bare W(100), one impact of a neutral 25 eV He atom, incident along the normal, on a line that passes 1.45 Å from W at the top and 1.70 Å from W at the top, slab at 0 K; DFT (r2SCAN) (remark: not checked against measurements; one trajectory, not a mean; too near zero to tell its sign); total-energy difference, final state (relaxed slab, departed species at rest) minus initial state (undisturbed slab, free projectile): -0.11 eV
H-passivated Si(110) (one H per top-layer Si), one impact of a neutral 25 eV Ar atom, incident along the normal, aimed at a point 0.1 Å from the highest Si atom, on a line that passes 0.91 Å from H 1.2 Å above the top and 0.10 Å from Si at the top, slab at 0 K; RPBE on r2SCAN geometries (remark: not checked against measurements; one trajectory, not a mean); total-energy difference, final state (relaxed slab, departed species at rest) minus initial state (undisturbed slab, free projectile): 4.13 eV
rearranged form of amorphous Al2O3 with F, one impact of a neutral 35 eV Ar atom, incident along the normal, aimed at a point 0.1 Å from the middle of the widest gap between the top atoms, on a line that passes 0.39 Å from Al 1.4 Å below the top and 1.55 Å from O 0.9 Å below the top, slab at 0 K; RPBE on r2SCAN geometries (remark: not checked against measurements; one trajectory, not a mean; a learned potential made the glass); total-energy difference, final state (relaxed slab, departed species at rest) minus initial state (undisturbed slab, free projectile): 3.44 eV